Computed values

compound & system & theory & remark & result \\
\hline
near-interfacial V_O in model 2 of an amorphous SiO₂/InGaZnO₄ bilayer, both layers amorphous & at a depth of 3.2 Å in amorphous InGaZnO₄ from interface 1, with 2 Ga and 1 Zn nearest neighbors & HISS & one site in one model; a nearby site is lower; a lower state of another sort isn't counted; not converged with the cell's size; a lower structure may be missing; the same calculation in HSE06 missed its lab check & spacing of the (q/q−1) and (q+1/q) charge transition levels, U_eff = ε(q/q−1) − ε(q+1/q), at q = +1 -0.18 eV \\
gas-phase reaction [GaMe2(vinyl)]2 → 2 GaMe2(vinyl) & - & ωB97M(2)//PBE0-D3(BJ) & not checked against measurements & ΔH_298K of dissociation 65.6 kJ mol⁻¹ \\
layered hexagonal (held flat) Al0.83Sc0.17N with Ga on 8.33% of the cation sites & stress-free, one quasi-random Al36Sc8Ga4N48 cell & r²SCAN+rVV10 & - & effective coordination number of Al 4.6; mean bond length around Al 1.961 angstrom; effective coordination number of Ga 4.6; mean bond length around Ga 1.999 angstrom; effective coordination number of Sc 4.9; mean bond length around Sc 2.096 angstrom \\
SiO₂ in non-crystalline form & reaction Si-O + HBr → Si-Br + H-O of one molecule with one Si-O bond, for one 1.63 Å Si–O bond chosen for its low-energy transition state, attacked Si coordinated by 4 O, leaving O by 2 Si, Si–O–Si angle 122° & rev-vdW-DF2 on r²SCAN+rVV10 geometries & the same calculation in r2SCAN+rVV10 missed its lab check on reaction energies; a learned potential made the glass & energy change on reaction, starting from the free gas and the gas-free glass (negative when favoured) 0.43 eV \\